Computed values

At the DFT-r2SCAN level, monoclinic calcium triphosphide (C2/m, no. 12) shows a P–neighbour distance averaged over the 2 closest atoms of 2.192 Å.